Q: What does r²SCAN+rVV10 give for Ba3Cu2Zn2As4 [P-3m1]?
A: The average on-site IFC (Ba) is 73 N/m, the average on-site IFC (Cu) is 67 N/m, the average on-site IFC (Zn) is 67 N/m and the average on-site IFC (As) is 105 N/m.

Q: What does r²SCAN+rVV10 give for K2MnS2 [Ibam] (temperature: 300 K)?
A: The cubic anharmonic force as a percentage of the harmonic force at classical thermal displacements is 24, the four-phonon scattering as a percentage of all scattering of heat-carrying phonons is 11 and the tunnelling contribution as a percentage of thermal conductivity is 10.

Q: What does r²SCAN+U and HSE06 give for Al3CrO6 [Pc]?
A: The max. longitudinal piezo coefficient e is 0.50 C/m², the longitudinal piezoelectric d constant maximised over direction is 1.4 pC/N, the maximum shear piezoelectric response d_shear is 2.3 pC/N, the hydrostatic d coefficient magnitude is 1.2 pC/N, the highest longitudinal piezoelectric coefficient g is 15.8 mV m/N and the highest electromechanical coupling constant K² (thickness mode) is 0.6 %.

Q: What does DFT (r2SCAN) give for sodium dichromate [P-1]?
A: The average on-site IFC (Na) is 38 N/m, the average on-site IFC (Cr) is 995 N/m and the average on-site IFC (O) is 283 N/m.

Task: estimate the HSE06 + SOC result for holes in Cu6TaVS8 [P-4m2].
Answer: 300 K Seebeck coefficient when doped to 1e+18 carriers per cubic centimeter 578 μV K⁻¹, 300 K Seebeck coefficient when doped to 1e+19 carriers per cubic centimeter 383 μV K⁻¹, 300 K Seebeck coefficient when doped to 1e+20 carriers per cubic centimeter 205 μV K⁻¹ and 300 K Seebeck coefficient when doped to 1e+21 carriers per cubic centimeter 72 μV K⁻¹

Task: estimate the HSE06 + SOC result for GeSiSe3 [C2/m].
Answer: undoped Seebeck coefficient along the best-conducting direction at 900 K -258 μV K⁻¹, Seebeck coeff. (intrinsic, 2nd most conductive direction, 900 K) -863 μV K⁻¹ and thermopower S at 900 K (undoped, direction of third-highest electrical conductivity) -826 μV K⁻¹

Task: estimate the DFT (r2SCAN) result for TiRuSi [Pnma].
Answer: √⟨u_a²⟩ of Si at 298 K 0.072 Å, rms displacement of Si along the b axis at 298 K 0.063 Å and square root of the c-axis mean-square displacement (MSD) of Si at 298 K 0.076 Å

Task: estimate the DFT (r2SCAN) result for BaPdTeO6 [P312] (remark: signs depend on the cell's orientation).
Answer: frequency-doubling coefficient d22 10.9 pm/V

Q: What does r²SCAN+U+rVV10 and HSE06 give for CdI2-type manganese(II) iodide?
A: The frequency of the highest polar LO mode is 201 1/cm.

Q: What does hybrid DFT (HSE06) give for Sr6N2Te3 [R-3c]?
A: The optical permittivity ε_opt is 5.61, the refractive index is 2.37, the Δn is 0.041, the reflectance in the transparent region below the gap is 0.165 and the electronic polarizability volume is 46.1 Å³ per formula unit.

Q: What does r²SCAN+rVV10 give for CuAu-ordered Ga2SbAs [P-4m2] (temperature: 300 K)?
A: The phonon frequency at which cumulative κ_lat reaches 50% of the total is 49 1/cm and the phonon frequency at which cumulative κ_lat reaches 90% of the total is 103 1/cm.

Task: estimate the r²SCAN and r²SCAN+rVV10 result for Ba2MgBiAs [Cmc21].
Answer: optical permittivity ε_opt 9.25, ionic contribution to the dielectric constant 6.79, refractive index 3.04, Δn 0.095, reflectance in the transparent region below the gap 0.255 and electronic polarizability volume 31.5 Å³ per formula unit

Task: estimate the r²SCAN+U result for NiMnTeO6 [P42nm].
Answer: one-dimensional r.m.s. amplitude of vibration of nickel atoms at 298 K 0.058 Å, one-dimensional r.m.s. amplitude of vibration of manganese atoms at 298 K 0.051 Å, one-dimensional r.m.s. amplitude of vibration of tellurium atoms at 298 K 0.047 Å and one-dimensional r.m.s. amplitude of vibration of oxygen atoms at 298 K 0.070 Å

Task: estimate the DFT (r2SCAN) result for SrCaLaSbO6 [Pc] (temperature: 300 K).
Answer: phonon frequency at which cumulative κ_lat reaches 50% of the total 49 1/cm and phonon frequency at which cumulative κ_lat reaches 90% of the total 120 1/cm

Task: estimate the HSE06 + SOC result for Al2BiAs [I-42d].
Answer: intrinsic Seebeck coefficient along the a axis at 600 K -518 μV K⁻¹, intrinsic Seebeck coefficient along the a axis at 900 K -327 μV K⁻¹, intrinsic c-axis thermopower at 600 K -306 μV K⁻¹ and intrinsic c-axis thermopower at 900 K -141 μV K⁻¹

Task: estimate the DFT (r2SCAN) result for Y2B3C2 [Cmmm].
Answer: relative increase in electrical resistivity with temperature at 300 K 0.48 % per K, 77 K resistivity 1.4 micro-ohm cm, 300 K resistivity of a 8 nm line along the most conductive of the three axes 27 micro-ohm cm, current-weighted electron mean free path at 300 K 7.0 nm, Drude relaxation time at 300 K 10 fs and Wiedemann–Franz electronic thermal conductivity at 300 K 34 W m-1 K-1